{"formula": "cadmium monosulfide", "sg": "No. 194", "xc": "LDA", "remark": "doubtful: it includes the strain energy of another functional's geometry", "energy difference ΔE with respect to the wurtzite phase [meV per atom]": 121.3}